Calculated properties

CuAu-ordered Ga$_{0.5}$Al$_{0.5}$As, Ge substituting for As, ordered alloy; r2SCAN with HSE06 band edges (remark: may be too deep; only probably shallow; this method missed its lab check); (0/-) level relative to the valence band maximum 0.15 eV; (0/-) level's depth below the conduction band minimum 1.69 eV
In3AlAs4 (P-43m), interstitial Mg, an ordered alloy; r2SCAN+rVV10 with HSE06 band edges + a hydrogenic model with r2SCAN's band mass (remark: a lower state may be missing; spin-orbit coupling matters here, and is left out); (2+/+) level relative to the valence band maximum 1.01 eV; (2+/+) level's depth below the conduction band minimum 0.02 eV; (+/0) level relative to the valence band maximum 1.03 eV; (+/0) level's depth below the conduction band minimum 0.00 eV